Calculated properties

Within DFT (PBEsol), Mg substituting for Zn (site 1 of 5) in Cd5Zn5S2Te8 (P1) (1 in 10) is found to have a lattice constant a of 4.349 Å, a b-axis length of 7.563 Å, a lattice parameter c of 17.98 Å, an average distance from the dopant site to its 4 nearest neighbors of 2.762 Å and a change in average atomic volume of 0.918 %.
Te substituting for Cl in CaCl2 (Fm-3m) (1 in 32) was studied in r2SCAN meta-GGA, where its lattice constant a equals 6.746 Å, its average distance from the dopant site to its 4 nearest neighbors equals 3.151 Å and its change in average atomic volume equals 1.974 %.
HfZr4N5 (R-3m, #166) was studied in DFT (PBEsol), where its lattice constant a equals 3.211 Å and its lattice parameter c equals 39.35 Å.
Ge3SiO8 (P2/m, #10) was studied in DFT (PBE), where its lattice constant a equals 4.421 Å, its b-axis length equals 2.853 Å, its lattice parameter c equals 8.867 Å and its lattice parameter β (conventional cell) equals 90.40 deg.
Au substituting for Ni (site 2 of 2) in Ni2Si (Pnma) (12.5% Au) was studied in DFT (PBEsol), where its lattice constant a equals 5.018 Å, its b-axis length equals 3.740 Å, its lattice parameter c equals 7.253 Å, its average distance from the dopant site to its 13 nearest neighbors equals 2.654 Å and its change in average atomic volume equals 6.752 %.
HfZr4O10 (I4/m, #87) was studied in DFT (PBE), where its lattice constant a equals 8.083 Å and its lattice parameter c equals 5.112 Å.
Within DFT (PBEsol), InAlO3 (R32, #155) is found to have a lattice constant a of 5.189 Å and a lattice parameter c of 13.61 Å.
Within PBE+D3(BJ), As_{S} (site 1 of 3) in TiSnS3Se (P3m1, #156) (8.33% As substitution) is found to have a lattice constant a of 3.587 Å, a lattice parameter c of 11.20 Å, an average distance from the dopant site to its 3 nearest neighbors of 2.605 Å and a change in average atomic volume of -1.463 %.